Simulation summary

PBEsol on rescaled r2SCAN geometries gives the bound F–vacancy pair, with the vacancy on the O site, in RuO₂ (ruthenia) (P4₂/mnm) (F next to 3 Ru and 1 O) (remark: not checked against measurements; run without spin, though r2SCAN would give the crystal moments) a binding energy E_b between the vacancy and the F interstitial (zero-point vibrations omitted, positive if binding is favourable) of 5.94 eV and a F–vacancy binding energy (relative to interstitial F, positive for attraction, with r2SCAN ZPE correction) of 5.94 eV.

PBEsol on rescaled r2SCAN geometries predicts that the bound F–vacancy pair, with the vacancy on the W site, in WSi₂ (tungsten silicide) (I4/mmm) (F next to 1 Si) (remark: not checked against measurements) has a binding energy E_b between the vacancy and the F interstitial (zero-point vibrations omitted, positive if binding is favourable) of 4.47 eV and a F–vacancy binding energy (relative to interstitial F, positive for attraction, with r2SCAN ZPE correction) of 4.48 eV.

r2SCAN predicts that vacancy-trapped fluorine in Os (osmium) (P6₃/mmc) (F next to 3 Os) (remark: not checked against measurements) has a binding energy E_b between the vacancy and the F interstitial (zero-point vibrations omitted, positive if binding is favourable) of 5.31 eV and a binding energy E_b between the vacancy and the F interstitial (zero-point vibrations included, positive if binding is favourable) of 5.35 eV.

r2SCAN+rVV10 on rescaled r2SCAN geometries predicts that the bound F–vacancy pair, with the vacancy on the Ta site, in Ta₂AlC (P6₃/mmc) (F next to 3 Al and 1 Ta) (remark: not checked against measurements) has a binding energy E_b between the vacancy and the F interstitial (zero-point vibrations omitted, positive if binding is favourable) of 0.89 eV and a F–vacancy binding energy (relative to interstitial F, positive for attraction, with r2SCAN ZPE correction) of 0.88 eV.

r2SCAN predicts that the bound F–vacancy pair, with the vacancy on the W site, in W₂C (tungsten hemicarbide) (P-31m) (F next to 3 W and 1 C) (remark: not checked against measurements) has a binding energy E_b between the vacancy and the F interstitial (zero-point vibrations omitted, positive if binding is favourable) of 1.95 eV and a binding energy E_b between the vacancy and the F interstitial (zero-point vibrations included, positive if binding is favourable) of 1.92 eV.